Compound & Space group & System & Method & Remark & Total spin magnetic moment of the cell [Bohr magnetons] & Largest on-site spin moment [Bohr magnetons] \\
\hline
cubic BaF2 & Fm-3m & Y substituting for Ba, 1 in 8 & PBEsol & doubtful & 0.111 & 0.004 \\
CdMg$_2$O$_3$ & I$\bar{4}$m2, no. 119 & point defect Cu$_{Mg}$, x_Cu = 25% & PBE & - & 1 & 0.583 \\
LiZnPS4 & I-4 & Si substituting for P, 1 in 5 & PBEsol & doubtful & 0.163 & 0.014 \\
In3As2Sb & P3m1 & neutral As vacancy (site 1 of 4), 36-atom cell & PBEsol & doubtful & 0.337 & 0.030 \\